Relaxed structures from a DFT study of these cases:
- the reaction Mn(THF)* + THF(g) → Mn(THF)2* at a top Mn atom (originally bonded to 5 Cl) on MnCl2(10-14)
- the reaction Mn(THF)2* + 2 Cl* → Mn vacancy + MnCl2(THF)2(g) at a top Mn atom (originally bonded to 5 Cl) on MnCl2(10-14)
- the reaction Mn* + 2 Cl* → Mn vacancy + MnCl2(g) at a top Mn atom (originally bonded to 5 Cl) on MnCl2(10-14)
- the reaction Mn* + 2 Cl* + 2 THF(g) → Mn vacancy + MnCl2(THF)2(g) at a top Mn atom (originally bonded to 5 Cl) on MnCl2(10-14)
- the etch reaction MnCl2(s) + 2 THF(g) → MnCl2(THF)2(g) of bulk MnCl2 (R-3m)
- a top Mn atom (originally bonded to 5 Cl) carrying 1 THF on MnCl2(10-14)
- a top Mn atom (originally bonded to 5 Cl) carrying 2 THF on MnCl2(10-14)

They can include metastable forms and reference structures, such as a clean host or a free molecule. Learned potentials proposed many of the starting structures, and made any amorphous part.

A slab (C8Cl48H16Mn24O2, net moment 120 μB), relaxed in r2SCAN+rVV10 with the first 18 atoms held:
98
Lattice="13.1473 0 0 5.2802 12.0403 0 0 0 27.5" pbc="T T F"
Cl 13.055 0.14 6
Cl 2.979 2.147 6
Cl 6.051 4.154 6
Cl 9.121 6.161 6
Cl 12.193 8.168 6
Cl 15.264 10.174 6
Cl 8.175 0.903 6.336
Cl 11.246 2.909 6.336
Cl 14.317 4.916 6.336
Cl 4.241 6.923 6.336
Cl 7.312 8.93 6.336
Cl 10.383 10.937 6.336
Mn 10.707 0.38 6.488
Mn 13.779 2.386 6.488
Mn 3.703 4.393 6.488
Mn 6.774 6.4 6.488
Mn 9.845 8.407 6.488
Mn 12.916 10.414 6.488
Mn 8.026 1.129 8.822
Mn 11.102 3.129 8.833
Mn 14.173 5.127 8.83
Mn 4.092 7.173 8.84
Mn 7.157 9.17 8.848
Mn 10.216 11.178 8.83
Cl 10.533 0.654 8.93
Cl 5.553 1.586 8.865
Cl 13.599 2.65 8.931
Cl 8.624 3.582 8.885
Cl 3.529 4.679 8.925
Cl 11.69 5.58 8.886
Cl 6.591 6.683 8.926
Cl 14.748 7.573 8.871
Cl 9.658 8.685 8.925
Cl 4.685 9.614 8.9
Cl 12.727 10.69 8.918
Cl 7.74 11.61 8.9
Cl 3.018 2.183 11.339
Cl 15.216 10.128 11.283
Cl 7.956 1.229 11.378
Mn 5.486 1.664 11.42
Cl 11.033 3.241 11.399
Mn 8.564 3.662 11.438
Cl 6.076 4.175 11.378
Cl 14.1 5.228 11.4
Mn 11.627 5.668 11.436
Cl 9.115 6.161 11.396
Cl 4.029 7.281 11.403
Mn 14.7 7.662 11.421
Cl 12.161 8.152 11.384
Cl 7.091 9.246 11.423
Cl 10.178 11.271 11.367
Mn 4.618 9.783 11.478
Mn 7.643 11.723 11.474
Cl 13.091 0.114 11.609
Mn 14.99 10.431 13.684
Mn 2.865 2.367 13.77
Mn 5.89 4.402 13.806
Mn 8.96 6.387 13.824
Mn 12.009 8.384 13.816
Cl 10.424 0.643 13.888
Cl 5.444 1.907 13.94
Cl 14.497 7.869 13.926
Cl 7.841 11.943 13.922
Cl 8.445 3.882 13.975
Cl 11.478 5.858 13.97
Cl 17.424 9.829 14.007
Cl 13.691 2.564 14.346
Cl 3.556 4.615 14.361
Cl 6.627 6.628 14.426
Cl 12.7 10.625 14.417
Cl 9.677 8.611 14.45
Mn 12.809 0.281 14.594
H 6.959 9.714 15.311
H 10.945 2.713 15.604
C 6.48 9.905 16.273
O 5.954 11.272 16.259
H 5.636 9.229 16.394
H 9.087 0.848 16.53
O 11.89 1.097 16.509
H 1.661 1.015 16.628
C 11.326 2.44 16.591
H 16.189 11.314 16.567
H 8.741 11.431 16.613
H 12.136 3.116 16.862
C 1.482 0.066 17.136
C 11.016 0.164 17.192
H 8.249 9.124 17.243
C 9.716 0.912 17.42
H 9.439 3.091 17.443
C 7.476 9.872 17.415
C 8.015 11.301 17.418
C 10.213 2.344 17.617
H 0.901 0.258 18.044
H 16.779 11.914 18.132
H 9.161 0.523 18.274
H 6.974 9.648 18.36
H 8.48 11.586 18.361
H 10.605 2.478 18.629

A slab (C8Cl48H16Mn24O2, net moment 120 μB), relaxed in r2SCAN+rVV10 with the first 18 atoms held:
98
Lattice="13.1473 0 0 5.2802 12.0403 0 0 0 27.5" pbc="T T F"
Cl 13.055 0.14 6
Cl 2.979 2.147 6
Cl 6.051 4.154 6
Cl 9.121 6.161 6
Cl 12.193 8.168 6
Cl 15.264 10.174 6
Cl 8.175 0.903 6.336
Cl 11.246 2.909 6.336
Cl 14.317 4.916 6.336
Cl 4.241 6.923 6.336
Cl 7.312 8.93 6.336
Cl 10.383 10.937 6.336
Mn 10.707 0.38 6.488
Mn 13.779 2.386 6.488
Mn 3.703 4.393 6.488
Mn 6.774 6.4 6.488
Mn 9.845 8.407 6.488
Mn 12.916 10.414 6.488
Mn 8.024 1.13 8.821
Mn 11.102 3.128 8.832
Mn 14.174 5.128 8.83
Mn 4.093 7.174 8.841
Mn 7.156 9.171 8.848
Mn 10.215 11.18 8.827
Cl 10.533 0.654 8.93
Cl 5.55 1.589 8.865
Cl 13.6 2.649 8.931
Cl 8.624 3.582 8.882
Cl 3.528 4.68 8.926
Cl 11.691 5.58 8.881
Cl 6.59 6.684 8.926
Cl 14.75 7.574 8.877
Cl 9.656 8.686 8.924
Cl 4.684 9.615 8.906
Cl 12.728 10.691 8.917
Cl 7.738 11.61 8.906
Cl 15.221 10.132 11.29
Cl 7.955 1.23 11.377
Mn 5.48 1.666 11.423
Cl 3.009 2.183 11.356
Cl 11.035 3.242 11.395
Mn 8.564 3.661 11.433
Cl 6.072 4.174 11.373
Cl 14.099 5.229 11.402
Mn 11.624 5.671 11.429
Cl 9.113 6.162 11.385
Cl 4.029 7.285 11.41
Mn 14.7 7.662 11.427
Cl 12.164 8.154 11.374
Cl 7.09 9.238 11.426
Cl 10.187 11.271 11.358
Mn 4.621 9.784 11.487
Mn 7.649 11.715 11.48
Cl 13.097 0.106 11.629
Mn 14.977 10.449 13.685
Mn 2.854 2.343 13.791
Mn 5.876 4.402 13.8
Mn 8.954 6.383 13.813
Mn 12.003 8.385 13.803
Cl 10.426 0.657 13.911
Cl 5.452 1.912 13.943
Cl 14.487 7.88 13.931
Cl 7.89 11.924 13.915
Cl 8.444 3.887 13.962
Cl 11.477 5.859 13.959
Cl 17.404 9.823 14.037
Cl 3.537 4.601 14.353
Cl 6.618 6.625 14.417
Cl 9.672 8.608 14.434
Cl 12.678 10.638 14.386
Cl 13.693 2.493 14.477
Mn 12.779 0.225 14.664
H 7.012 9.659 15.262
H 11.207 2.676 15.79
C 6.547 9.839 16.233
O 6.038 11.212 16.247
H 9 1.976 16.292
H 5.699 9.169 16.353
H 1.764 0.938 16.63
O 11.861 0.911 16.617
H 8.828 11.334 16.569
H 14.602 11.736 16.573
C 11.123 2.153 16.74
C 9.685 1.769 17.113
C 6.864 12.025 17.127
H 8.317 9.024 17.173
H 16.825 11.018 17.224
C 9.749 0.257 17.405
C 7.555 9.778 17.363
C 8.111 11.201 17.381
H 11.607 2.748 17.521
C 16.519 12.021 17.521
H 1.017 0.166 18.045
H 9.353 2.333 17.985
H 7.06 9.547 18.311
H 8.591 11.467 18.323
H 14.493 12.017 18.312
H 11.607 0.181 18.536

A slab (C8Cl48H16Mn24O2, net moment 120 μB), relaxed in r2SCAN+rVV10 with the first 18 atoms held:
98
Lattice="13.1473 0 0 5.2802 12.0403 0 0 0 27.5" pbc="T T F"
Cl 13.055 0.14 6
Cl 2.979 2.147 6
Cl 6.051 4.154 6
Cl 9.121 6.161 6
Cl 12.193 8.168 6
Cl 15.264 10.174 6
Cl 8.175 0.903 6.336
Cl 11.246 2.909 6.336
Cl 14.317 4.916 6.336
Cl 4.241 6.923 6.336
Cl 7.312 8.93 6.336
Cl 10.383 10.937 6.336
Mn 10.707 0.38 6.488
Mn 13.779 2.386 6.488
Mn 3.703 4.393 6.488
Mn 6.774 6.4 6.488
Mn 9.845 8.407 6.488
Mn 12.916 10.414 6.488
Mn 8.024 1.135 8.82
Mn 11.102 3.132 8.833
Mn 14.17 5.131 8.829
Mn 4.09 7.181 8.841
Mn 7.151 9.174 8.847
Mn 10.211 11.183 8.825
Cl 10.535 0.656 8.928
Cl 5.549 1.59 8.858
Cl 13.601 2.651 8.929
Cl 8.625 3.586 8.876
Cl 3.526 4.684 8.926
Cl 11.69 5.582 8.876
Cl 6.589 6.687 8.925
Cl 14.748 7.578 8.869
Cl 9.65 8.687 8.923
Cl 4.681 9.621 8.909
Cl 12.725 10.694 8.918
Cl 7.734 11.614 8.906
Cl 3.017 2.185 11.349
Cl 15.215 10.131 11.294
Cl 7.961 1.231 11.375
Mn 5.489 1.66 11.417
Cl 11.038 3.234 11.395
Mn 8.569 3.662 11.427
Cl 6.078 4.174 11.369
Cl 14.099 5.227 11.4
Mn 11.626 5.661 11.425
Cl 9.116 6.163 11.386
Cl 4.025 7.279 11.408
Mn 14.697 7.662 11.421
Cl 12.158 8.147 11.38
Cl 7.087 9.245 11.426
Cl 10.189 11.271 11.357
Mn 4.618 9.773 11.491
Mn 7.648 11.723 11.475
Cl 13.091 0.105 11.654
Mn 14.97 10.441 13.696
Mn 2.872 2.347 13.785
Mn 5.886 4.403 13.799
Mn 8.951 6.381 13.813
Mn 12.005 8.375 13.813
Cl 10.408 0.65 13.926
Cl 5.456 1.911 13.936
Cl 14.49 7.865 13.923
Cl 7.899 11.926 13.911
Cl 8.442 3.886 13.957
Cl 11.479 5.85 13.955
Cl 17.402 9.815 14.027
Cl 13.703 2.507 14.432
Cl 3.549 4.605 14.354
Cl 6.616 6.63 14.409
Cl 9.673 8.6 14.439
Cl 12.681 10.617 14.419
Mn 12.785 0.236 14.608
H 7.015 9.668 15.249
H 10.342 2.26 16.159
C 6.538 9.844 16.214
O 6.019 11.214 16.223
H 5.693 9.168 16.325
H 11.943 2.985 16.457
H 1.718 0.948 16.635
O 11.888 0.938 16.578
H 8.801 11.362 16.584
H 15.542 11.701 16.656
C 11.244 2.217 16.778
C 6.822 12.028 17.121
H 8.307 9.044 17.171
C 16.364 12.026 17.304
C 7.534 9.789 17.356
C 8.075 11.218 17.387
H 17.007 11.176 17.528
H 0.959 0.156 18.033
C 10.922 2.21 18.261
H 7.032 9.549 18.297
H 8.54 11.484 18.336
C 10.555 0.737 18.536
H 10.116 2.899 18.509
H 9.477 0.604 18.626
H 11.806 2.498 18.833
H 11.012 0.377 19.456

A slab (C8Cl48H16Mn24O2, net moment 120 μB), relaxed in r2SCAN+rVV10 with the first 18 atoms held:
98
Lattice="13.1473 0 0 5.2802 12.0403 0 0 0 27.5" pbc="T T F"
Cl 13.055 0.14 6
Cl 2.979 2.147 6
Cl 6.051 4.154 6
Cl 9.121 6.161 6
Cl 12.193 8.168 6
Cl 15.264 10.174 6
Cl 8.175 0.903 6.336
Cl 11.246 2.909 6.336
Cl 14.317 4.916 6.336
Cl 4.241 6.923 6.336
Cl 7.312 8.93 6.336
Cl 10.383 10.937 6.336
Mn 10.707 0.38 6.488
Mn 13.779 2.386 6.488
Mn 3.703 4.393 6.488
Mn 6.774 6.4 6.488
Mn 9.845 8.407 6.488
Mn 12.916 10.414 6.488
Mn 8.024 1.133 8.821
Mn 11.103 3.131 8.832
Mn 14.17 5.128 8.831
Mn 4.091 7.176 8.841
Mn 7.154 9.172 8.849
Mn 10.214 11.18 8.828
Cl 10.533 0.656 8.929
Cl 5.55 1.588 8.862
Cl 13.6 2.649 8.929
Cl 8.625 3.583 8.886
Cl 3.527 4.681 8.925
Cl 11.689 5.582 8.881
Cl 6.59 6.685 8.925
Cl 14.748 7.572 8.875
Cl 9.655 8.687 8.924
Cl 4.683 9.617 8.902
Cl 12.725 10.693 8.917
Cl 7.739 11.611 8.904
Cl 3.016 2.182 11.347
Cl 15.214 10.124 11.283
Cl 7.956 1.228 11.376
Mn 5.487 1.666 11.421
Cl 11.038 3.241 11.397
Mn 8.571 3.656 11.441
Cl 6.079 4.175 11.374
Cl 14.097 5.224 11.401
Mn 11.625 5.669 11.429
Cl 9.114 6.162 11.391
Cl 4.029 7.28 11.405
Mn 14.7 7.654 11.428
Cl 12.16 8.152 11.381
Cl 7.088 9.241 11.425
Cl 10.185 11.272 11.364
Mn 4.615 9.783 11.48
Mn 7.649 11.716 11.477
Cl 13.098 0.11 11.619
Mn 14.978 10.439 13.681
Mn 2.858 2.358 13.778
Mn 5.883 4.409 13.801
Mn 8.953 6.389 13.817
Mn 12.004 8.394 13.812
Cl 10.421 0.651 13.873
Cl 5.447 1.914 13.939
Cl 14.49 7.874 13.928
Cl 7.863 11.935 13.921
Cl 8.446 3.886 13.968
Cl 11.475 5.863 13.959
Cl 17.413 9.826 14.013
Cl 3.545 4.613 14.35
Cl 13.692 2.532 14.419
Cl 6.621 6.63 14.425
Cl 9.672 8.612 14.446
Cl 12.692 10.634 14.419
Mn 12.791 0.254 14.614
H 6.982 9.697 15.293
H 11.135 2.714 15.594
O 5.979 11.25 16.248
C 6.505 9.883 16.256
H 9.099 1.716 16.358
H 5.662 9.206 16.375
O 11.831 0.995 16.535
H 15.814 11.414 16.522
H 1.671 0.994 16.637
C 11.156 2.29 16.597
H 8.759 11.418 16.609
C 1.498 0.04 17.136
C 9.78 1.999 17.163
H 11.752 2.933 17.249
H 8.278 9.104 17.221
C 11.049 0.01 17.252
C 7.501 9.847 17.398
C 8.034 11.278 17.412
H 9.362 2.859 17.688
H 17.019 11.439 17.833
H 0.914 0.219 18.045
C 10.053 0.804 18.076
H 9.159 0.224 18.307
H 7.001 9.614 18.342
H 8.497 11.558 18.359
H 10.508 1.131 19.014

A slab (C8Cl48H16Mn24O2, net moment 120 μB), relaxed in r2SCAN+rVV10 with the first 18 atoms held:
98
Lattice="13.1473 0 0 5.2802 12.0403 0 0 0 27.5" pbc="T T F"
Cl 13.055 0.14 6
Cl 2.979 2.147 6
Cl 6.051 4.154 6
Cl 9.121 6.161 6
Cl 12.193 8.168 6
Cl 15.264 10.174 6
Cl 8.175 0.903 6.336
Cl 11.246 2.909 6.336
Cl 14.317 4.916 6.336
Cl 4.241 6.923 6.336
Cl 7.312 8.93 6.336
Cl 10.383 10.937 6.336
Mn 10.707 0.38 6.488
Mn 13.779 2.386 6.488
Mn 3.703 4.393 6.488
Mn 6.774 6.4 6.488
Mn 9.845 8.407 6.488
Mn 12.916 10.414 6.488
Mn 8.041 1.108 8.832
Mn 11.109 3.122 8.822
Cl 8.621 3.572 8.829
Mn 14.172 5.147 8.827
Mn 4.077 7.184 8.843
Mn 7.129 9.186 8.843
Mn 10.231 11.17 8.828
Cl 10.541 0.639 8.939
Cl 5.568 1.575 8.868
Cl 13.599 2.644 8.929
Cl 3.523 4.678 8.918
Cl 11.683 5.572 8.858
Cl 6.58 6.7 8.92
Cl 14.749 7.595 8.898
Cl 9.647 8.699 8.922
Cl 4.655 9.64 8.928
Cl 12.749 10.681 8.928
Cl 7.739 11.629 8.904
Mn 8.524 3.734 11.345
Cl 6.037 4.172 11.314
Cl 9.115 6.199 11.31
Cl 7.992 1.267 11.398
Mn 5.51 1.653 11.416
Cl 3.023 2.161 11.377
Cl 10.996 3.239 11.38
Cl 14.09 5.202 11.363
Mn 11.631 5.667 11.406
Cl 4.041 7.246 11.392
Cl 12.181 8.122 11.396
Cl 7.056 9.283 11.399
Cl 10.201 11.265 11.361
Mn 14.717 7.686 11.469
Mn 4.52 9.776 11.502
Mn 7.672 11.713 11.451
Cl 15.226 10.082 11.633
Cl 13.081 0.168 11.752
Mn 5.887 4.5 13.737
Mn 8.919 6.487 13.737
H 9.984 0.087 13.776
H 10.283 1.834 13.833
Mn 2.97 2.38 13.815
Mn 12.033 8.261 13.842
Cl 5.477 1.925 13.93
Cl 8.385 3.988 13.88
Cl 11.396 5.791 13.928
Cl 7.932 11.853 13.926
Cl 14.48 7.42 13.994
Cl 4.474 9.79 14.009
Cl 6.591 6.745 14.292
Cl 12.895 10.412 14.336
Mn 0.134 0.127 14.38
C 10.159 0.935 14.445
Cl 3.6 4.655 14.353
Cl 9.706 8.64 14.414
Cl 13.862 2.545 14.522
Mn 15.206 9.653 14.677
O 11.399 0.691 15.165
H 8.237 1.624 15.184
C 9.136 1.125 15.541
H 6.739 9.664 15.766
H 8.856 0.164 15.971
H 10.02 2.978 16.235
O 6.032 11.541 16.354
C 11.294 1.254 16.514
C 9.937 1.936 16.555
H 12.128 1.943 16.649
H 2.485 0.583 16.747
C 6.317 10.128 16.658
H 5.357 9.668 16.894
Cl 15.56 9.833 16.909
C 1.535 0.339 17.237
H 11.363 0.414 17.205
H 0.971 1.255 17.406
H 8.317 10.093 17.471
H 9.507 1.909 17.556
C 7.287 10.154 17.829
H 7.111 9.324 18.513
C 7.03 11.521 18.463
H 6.123 11.503 19.071
H 7.858 11.873 19.077

A molecule (C8Cl2H16MnO2, net moment 5 μB), relaxed in r2SCAN+rVV10:
29
C8Cl2H16MnO2
Mn -0.646 -0.387 0.696
Cl 0.262 -0.235 2.755
Cl -2.531 -1.12 -0.3
O -0.368 1.593 -0.114
C -1.025 1.883 -1.376
C -2.351 2.562 -1.01
C -2.204 2.898 0.491
C -0.723 2.694 0.758
H -0.365 2.544 -1.944
H -1.143 0.937 -1.9
H -3.189 1.888 -1.176
H -2.502 3.458 -1.612
H -2.785 2.197 1.093
H -2.53 3.908 0.734
H -0.127 3.564 0.462
H -0.466 2.396 1.772
O 0.923 -1.268 -0.496
C 0.77 -2.675 -0.805
C 1.401 -3.372 0.388
C 2.559 -2.429 0.785
C 2.278 -1.138 0.008
H 1.31 -2.876 -1.736
H -0.294 -2.858 -0.946
H 0.675 -3.442 1.199
H 1.738 -4.379 0.144
H 2.554 -2.242 1.857
H 3.53 -2.84 0.509
H 2.939 -1.023 -0.856
H 2.307 -0.239 0.62

A molecule (C8Cl2H16MnO2, net moment 5 μB), relaxed in r2SCAN+rVV10:
29
C8Cl2H16MnO2
Mn -0.716 -0.716 -1.239
Cl -2.582 -1.717 -0.449
Cl 0.441 -0.361 -3.142
O 0.801 -1.446 0.091
C 2.188 -1.595 -0.339
C 2.837 -2.473 0.717
C 1.664 -3.332 1.191
C 0.537 -2.321 1.223
H 2.18 -2.059 -1.327
H 2.619 -0.598 -0.423
H 3.662 -3.055 0.31
H 3.217 -1.867 1.542
H 1.833 -3.794 2.163
H 1.446 -4.118 0.465
H 0.563 -1.715 2.133
H -0.462 -2.732 1.087
O -0.908 1.287 -0.486
C -1.8 1.639 0.608
C -2.467 2.923 0.162
C -1.342 3.605 -0.615
C -0.717 2.44 -1.361
H -2.477 0.798 0.756
H -1.19 1.788 1.504
H -2.832 3.514 1.002
H -3.309 2.701 -0.498
H -0.622 4.051 0.075
H -1.693 4.381 -1.294
H -1.223 2.231 -2.306
H 0.351 2.539 -1.55
